Computed values

tetragonal Pt2Si, point defect Li_Pt, 1/32 substitution / MACE-MPA-0 (machine-learned potential) (remark: doubtful) / substitution energy 0.5 eV